tetragonal Cs$_2$LiGaI$_6$ (space group P4/mmm)
functional: SevenNet-l3i5 (machine-learned potential)
K$_0$: 14 GPa

rhombohedral strontium disilicide (space group R-3m)
functional: DFT (PBEsol)
K$_0$: 60 GPa
lab value: SrSi2 (SrSi2 type, P4332): bulk modulus 50.3 GPa

trigonal tellurium
functional: optB88-vdW
K$_0$: 27 GPa
lab value: bulk modulus 23 GPa (measurement temperature between 1 and 300 K)

rhombohedral Ga$_2$Al$_5$P$_2$As$_5$ (space group R3m)
functional: PET-MAD-S 1.6 (machine-learned potential)
K$_0$: 70 GPa